DFT results

r²SCAN gives tetragonal GdZrCu4Si4 (space group P4/mmm) (remark: the magnetic order is undecided) a magnetic moment per atom of 0.00 μB/atom.
r²SCAN gives ScMg2Zn (space group F-43m) a magnetic moment per atom of 0.00 μB/atom.
r2SCAN+rVV10 gives monoclinic Ag2CdSiTe3Se (space group Cm) a magnetic moment per atom of 0.00 μB/atom.
r²SCAN gives cubic NiAlSi (space group F-43m) a magnetic moment per atom of 0.00 μB/atom.
r²SCAN gives orthorhombic Y3AgN (space group Pnma) a magnetic moment per atom of 0.00 μB/atom.
r²SCAN gives tetragonal Fe2B (space group I4/mcm) a magnetic moment per atom of 1.55 μB/atom. In experiments on Fe2B (I4/mcm), the saturation moment per atom is 1.27 μB (extrapolated to 0 K).
r²SCAN predicts that orthorhombic MgTa2N3 (space group Immm) has a magnetic moment per atom of 0.00 μB/atom.
r²SCAN gives HfMnGe2 (space group Pbam) a magnetic moment per atom of 0.00 μB/atom.
r²SCAN predicts that orthorhombic Y3IrO (space group Cmcm) has a magnetic moment per atom of 0.00 μB/atom.
r²SCAN predicts that tetragonal FeCoAl2 (space group P4/mmm) has a magnetic moment per atom of 0.21 μB/atom.
HSE06 predicts that monoclinic CuInSeS (space group Cc) has a magnetic moment per atom of 0.00 μB/atom.
r2SCAN+U gives BaCa3Ni4(SO4)8 (space group C2) a magnetic moment per atom of 0.00 μB/atom.
vdW-DF-cx gives trigonal Bi2In2Te5 (space group P-3m1) a magnetic moment per atom of 0.00 μB/atom.
r²SCAN gives CaB4S7 (space group Pmn21) a magnetic moment per atom of 0.00 μB/atom.
r2SCAN+rVV10 predicts that monoclinic As2Se3 (space group P21/c) has a magnetic moment per atom of 0.00 μB/atom.
r2SCAN+rVV10 predicts that tetragonal Na2ZnSiSe4 (space group I-4) has a magnetic moment per atom of 0.00 μB/atom.
r²SCAN predicts that orthorhombic TaV2C (space group C2221) has a magnetic moment per atom of 0.00 μB/atom.
r²SCAN gives Na3CuI4 (space group Pmn21) a magnetic moment per atom of 0.00 μB/atom.
r²SCAN gives trigonal W2In (space group P-3m1) a magnetic moment per atom of 0.00 μB/atom.
r2SCANh predicts that triclinic Mg8Cd15ZnS24 (space group P1) has a magnetic moment per atom of 0.00 μB/atom.
r2SCAN+rVV10 gives orthorhombic cesium tetrabromozincate (Cs2ZnBr4) (space group Pnma) a magnetic moment per atom of 0.00 μB/atom.
r²SCAN gives La3SbO3 (space group C2/m) a magnetic moment per atom of 0.00 μB/atom.
r2SCAN+rVV10 gives trigonal Ge2Sb2Se5 (space group P-3m1) a magnetic moment per atom of 0.00 μB/atom.
r2SCAN+U predicts that rhombohedral Zn2NiSeO6 (space group R3) has a magnetic moment per atom of 0.00 μB/atom.